DFT results

revTPSS gives HfCuAl<sub>2</sub> (#123) an energy of formation of -0.36 eV/atom.
HSE predicts that L12 Au<sub>3</sub>Ni (#221) has an energy of formation of 0.14 eV/atom.
PET-OMat-S (machine-learned potential) predicts that Y2RuFeZn (Imm2) has an energy of formation of -0.24 eV/atom.
PET-OMAD-S (machine-learned potential) gives K<sub>2</sub>YBiS<sub>4</sub> (#10) an energy of formation of -1.39 eV/atom.
PET-OMAD-S (machine-learned potential) predicts that In<sub>3</sub>AlN<sub>2</sub>Sb<sub>2</sub> (#8) has an energy of formation of 0.10 eV/atom.
LDA gives Ga2Al3N3P2 (R3m) an energy of formation of -0.76 eV/atom.
PBEsol+D3(BJ) predicts that CdGePAs (I212121) has an energy of formation of 0.00 eV/atom.
r²SCAN gives Sr<sub>2</sub>CuO<sub>4</sub> (#139) an energy of formation of -2.02 eV/atom.
HSE predicts that Cd<sub>4</sub>BeSe<sub>2</sub>Te<sub>3</sub> (#44) has an energy of formation of -0.61 eV/atom.
mBEEF predicts that CaMg<sub>3</sub> (#194) has an energy of formation of -0.03 eV/atom.
HSE gives Ti3Cu2 (I4/mmm) an energy of formation of -0.04 eV/atom.
GGA-PBEsol gives TiMoN (#31) an energy of formation of -1.04 eV/atom.